DFT results

Within RPBE, the (001) surface of monoclinic HfO2 (space group P21/c) (5.2 Å film) is found to have a VBM depth below vacuum of 6.77 eV.

Within SevenNet-l3i5 (machine-learned potential), NiZrSi2 (space group No. 31) is found to have a G_VRH of 38.75 GPa, a Young's modulus (Voigt–Reuss–Hill average) of 105.9 GPa, a ν_H of 0.367, a polycrystalline longitudinal elastic wave velocity v_l of 5.615 km/s, a v_t (polycrystal) of 2.574 km/s and a Θ_D (elastic) of 353.1 K.

Within DFT (PBEsol), a TiZrN2(110) slab (space group No. 123) (4.4 Å thin film) is found to have a γ_surf of 1.53 J m-2.

An ultrathin sheet of antimony tribromide (space group No. 148) (2 layers thick) was studied in PBE0@PBE, where its VBM depth below vacuum equals 7.66 eV.